Computed values

According to DFT-LDA, TiAuB in P-3m1 (remark: doubtful: it includes the strain energy of another functional's geometry) has a formation energy of -0.7 eV/atom.